Calculated properties

formula; symmetry; system; functional; result
monoclinic Rb2MoO4; -; uniaxially strained by +0.75% along [100]; PET-OMAD-S (machine-learned potential); "energy relative to the unstrained cell 0.123 meV/atom; uniaxial stress, positive in tension 0.260 GPa"
TaNb3As2P2; Cm; (010) biaxial strain, ε = +1.5%; PET-OMat-S (machine-learned potential); "energy relative to the unstrained cell 6.159 meV/atom; mean in-plane stress, positive in tension 3.804 GPa"
AlPS4; P-42c; +3% biaxial strain in the (001) plane; rev-vdW-DF2; "energy relative to the unstrained cell 7.966 meV/atom; mean in-plane stress, positive in tension 1.760 GPa"
ZnO; -; uniaxially strained by -0.75% along [11-20]; Tersoff (force field); "energy relative to the unstrained cell 0.327 meV/atom; uniaxial stress, positive in tension -1.226 GPa"
Hf2TiCrN4; P2/m; +1.5% biaxial strain in the (100) plane; PET-OMat-S (machine-learned potential); "energy relative to the unstrained cell 6.737 meV/atom; mean in-plane stress, positive in tension 6.980 GPa"
Mg2CdZnO4; P4/mmm; (001) biaxial strain, ε = -1.5%; DFT (LDA); "energy relative to the unstrained cell 4.861 meV/atom; mean in-plane stress, positive in tension -5.002 GPa"
ordered Ge0.125Si0.875; I-42m; biaxially strained by -1.5% in the (001) plane, cell otherwise fixed; DFT (PBE); "energy relative to the unstrained cell 6.154 meV/atom; mean in-plane stress, positive in tension -3.229 GPa"
Ge5Si; P3m1; +2% biaxial strain in the (0001) plane, other dimensions held; GFN1-xTB (tight binding); "energy relative to the unstrained cell 9.251 meV/atom; mean in-plane stress, positive in tension 2.914 GPa"